With r2SCAN, we obtain for Pb3Si2C3 in Fmm2 a DOS near EF (about ±0.2 eV) of 0.569 states/eV per atom.